Computed values

PBE run on NiTe2 (Pa-3) (remark: doubtful: it includes the strain energy of another functional's geometry) finished: energy of formation = -0.16 eV/atom; vs observed: NiTe2 (P-3m1): formation enthalpy -21 kcal/mol, or -0.304 eV/atom (298 K)
PBEsol run on SrZrZn4Sb4 (P2/m) finished: energy of formation = -0.23 eV/atom
PBEsol run on Zn4GeSiO8 (I-4) finished: energy of formation = -1.83 eV/atom
LDA run on MnFe2Pt4Ni5 (Pmm2) finished: energy of formation = -0.13 eV/atom
MACE-MPA-0 (machine-learned potential) run on Zr4IrCu3 (P4/mmm) finished: energy of formation = -0.31 eV/atom
PBEsol run on Cs2TiWBr6 (P-3m1) finished: energy of formation = -1.16 eV/atom
PBE run on SrAl2HfO6 (P4/mmm) finished: energy of formation = -2.89 eV/atom
rev-vdW-DF2 run on Sn2NF (Pmn2_1) finished: energy of formation = -0.78 eV/atom
PBE run on Sr2HfSnO6 (P4/mmm) (remark: doubtful: it includes the strain energy of another functional's geometry) finished: energy of formation = -2.87 eV/atom
LDA run on InAlSb2 (P3m1) finished: energy of formation = -0.11 eV/atom
PET-OMat-S (machine-learned potential) run on TaNbN2 (Pm) finished: energy of formation = -1.12 eV/atom
PET-OMat-S (machine-learned potential) run on Cd3Pb2Se4Te (Cm) finished: energy of formation = -0.48 eV/atom